RbMnO$_2$ (#2) was studied in r²SCAN, where its Curie Weiss temperature equals -395 K.
mullite-type Bi$_2$Fe$_4$O$_9$ was studied in r²SCAN, where its Curie Weiss temperature equals -1130 K.
Within r²SCAN, SnVS2 (R-3m) (remark: With all its spins parallel, the crystal lies 23 meV per spin above this order in r2SCAN, which is far more than in the model. So its spins don't follow the model, and none of these values can be relied on) is found to have a Curie Weiss temperature of 16 K.
MoMn$_4$Zn (#216) was studied in r²SCAN, where its Curie Weiss temperature equals -353 K.
ScHfFeIr (#216) was studied in r²SCAN, where its Curie Weiss temperature equals 1.8 K.
Ca2NiRhO6 (C2/m) was studied in r²SCAN, where its Curie Weiss temperature equals 18 K.
Within r²SCAN, KReOBr$_4$ (#12) is found to have a Curie Weiss temperature of 165 K.
cubic Cl12 Cu3 Li4 Rb1 (#204) was studied in r²SCAN, where its Curie Weiss temperature equals 8.1 K.
SrMoCoP2 (I-4m2) was studied in r²SCAN (remark: With all its spins parallel, the crystal lies 22 meV per spin above this order in r2SCAN, which is far more than in the model. So its spins don't follow the model, and none of these values can be relied on), where its Curie Weiss temperature equals 370 K.
Co$_2$GaAl (#123) was studied in r²SCAN, where its Curie Weiss temperature equals -140 K.
Within r²SCAN, TaCo$_3$Ga$_2$ (#123) is found to have a Curie Weiss temperature of 31 K.
Cu3MgFe4O12 (Im-3) was studied in r²SCAN, where its Curie Weiss temperature equals -248 K.
La$_2$CoGe (#11) was studied in r²SCAN, where its Curie Weiss temperature equals 247 K.
Within r²SCAN, ZrTaCo$_2$ (#11) (remark: The state that began with all its spins parallel has moments of quite other sizes, and lies 28 meV per spin above this order in r2SCAN, which is far less than in the model. So its spins don't follow the model, and none of these values can be relied on) is found to have a Curie Weiss temperature of -130 K and a slowest magnon speed of 56 km/s.
ZrCrFe (#12) was studied in r²SCAN, where its Curie Weiss temperature equals -282 K, its spin wave stiffness equals 818 meV Å² and its exchange stiffness equals 13 pJ/m.
Eu$_3$As$_2$S$_8$ (#167) was studied in r2SCAN+U, where its Curie Weiss temperature equals 0.41 K.